{"compound": "BaMgGa3", "space_group": "I-4m2, No. 119", "method": "r2SCAN, from the optical spectrum", "plasma frequency of the Drude term [eV]": 4.05}
{"compound": "ScIrSi", "space_group": "Pnma, No. 62", "method": "r2SCAN, from the optical spectrum", "plasma frequency of the Drude term [eV]": 1.92}
{"compound": "BaPtBi", "space_group": "P6_3/mmc, No. 194", "system": "wavelength: 633, thickness: 10", "method": "PBEsol, from the optical spectrum", "plasma frequency of the Drude term [eV]": 3.77}
{"compound": "Lu2RhIr", "space_group": "Fm-3m, No. 225", "system": "wavelength: 633, thickness: 10", "method": "r2SCAN, from the optical spectrum", "plasma frequency of the Drude term [eV]": 4.17}
{"compound": "InNbS2", "space_group": "P-6m2, No. 187", "method": "r2SCAN, from the optical spectrum", "plasma frequency of the Drude term [eV]": 3.23}
{"compound": "LuPt2Si2", "space_group": "I4/mmm, No. 139", "method": "r2SCAN, from the optical spectrum", "plasma frequency of the Drude term [eV]": 5.18}
{"compound": "Ba2TiNbO6", "space_group": "Fm-3m", "method": "r2SCAN, from the optical spectrum", "plasma frequency of the Drude term [eV]": 3.43}
{"compound": "Li2PdGa", "space_group": "F-43m", "method": "r2SCAN, from the optical spectrum", "plasma frequency of the Drude term [eV]": 7.59}
{"compound": "CaPdSb", "space_group": "Pnma, No. 62", "method": "r2SCAN, from the optical spectrum", "plasma frequency of the Drude term [eV]": 3.79}
{"compound": "BaCaCuGa", "space_group": "Amm2, No. 38", "method": "r2SCAN, from the optical spectrum", "plasma frequency of the Drude term [eV]": 3.58}
{"compound": "KTaTe3", "space_group": "P63/mmc", "method": "r2SCAN+rVV10, from the optical spectrum", "plasma frequency of the Drude term [eV]": 1.58}
{"compound": "Lu2PdPt", "space_group": "Fm-3m, No. 225", "method": "r2SCAN, from the optical spectrum", "plasma frequency of the Drude term [eV]": 6.47}
{"compound": "LiPdGa", "space_group": "Pnma, No. 62", "method": "r2SCAN, from the optical spectrum", "plasma frequency of the Drude term [eV]": 5.05}
{"compound": "CsRu2Sb2", "space_group": "I4/mmm, No. 139", "method": "r2SCAN, from the optical spectrum", "plasma frequency of the Drude term [eV]": 2.81}
{"compound": "Pt3Sb2", "space_group": "Ibam, No. 72", "method": "r2SCAN, from the optical spectrum", "plasma frequency of the Drude term [eV]": 3.97}
{"compound": "Ca2Zr2S5", "space_group": "P-3m1, No. 164", "system": "wavelength: 633, thickness: 10", "method": "PBE, from the optical spectrum", "plasma frequency of the Drude term [eV]": 3.10}
{"compound": "orthorhombic platinum monogermanide", "method": "r2SCAN, from the optical spectrum", "plasma frequency of the Drude term [eV]": 4.54}
{"compound": "RbScI3", "space_group": "P6_3/mmc, No. 194", "method": "r2SCAN+rVV10, from the optical spectrum", "plasma frequency of the Drude term [eV]": 1.73}
{"compound": "Na4PtH4", "space_group": "I4/m, No. 87", "method": "r2SCAN+rVV10, from the optical spectrum", "plasma frequency of the Drude term [eV]": 3.77}
{"compound": "Pd4HgIn3", "space_group": "Im-3m, No. 229", "method": "r2SCAN, from the optical spectrum", "plasma frequency of the Drude term [eV]": 7.38}
{"compound": "LiPdSb", "space_group": "F-43m, No. 216", "method": "r2SCAN, from the optical spectrum", "plasma frequency of the Drude term [eV]": 7.23}
{"compound": "Ba2Bi", "space_group": "I4/mmm, No. 139", "method": "r2SCAN+rVV10, from the optical spectrum", "plasma frequency of the Drude term [eV]": 1.91}
{"compound": "K2Na6Ni3Ga4", "space_group": "P-3m1, No. 164", "method": "r2SCAN+rVV10, from the optical spectrum", "plasma frequency of the Drude term [eV]": 4.13}
{"compound": "Y2In", "space_group": "P6_3/mmc, No. 194", "method": "r2SCAN, from the optical spectrum", "plasma frequency of the Drude term [eV]": 2.66}